Computed values

Compound	Symmetry	Case	Method	Formation enthalpy [eV per atom]
rhombohedral Bi12O17(CO3)	R3	-	HSE06	-1.15
tetragonal Li3TaZn2As4	P-42m	no spin	HSEsol	-0.56
rhombohedral Cs8AuIn8Ga3	R-3c	-	r2SCAN	-0.29
cubic Sc2PdAg	Fm-3m	-	PBEsol	-0.59
trigonal LiTi2Te4	P-3m1	-	r²SCAN+rVV10	-0.91
Al4GeSiTe2	P3m1	-	r²SCAN+rVV10	-0.19
orthorhombic RbB2PO6	Pna2_1	-	r2SCAN	-2.52
Pt3Se4	R-3m	-	optB86b-vdW	-0.33
triclinic TbMo5ReSe2S6	P1	-	r2SCAN	-1.02
Be12BC5	P4/mmm	-	r2SCAN	-0.22
orthorhombic CdGa3SiP5	C222_1	-	r2SCAN	-0.41
tetragonal ZrGeSb	P4/nmm	-	vdW-DF-cx	-0.67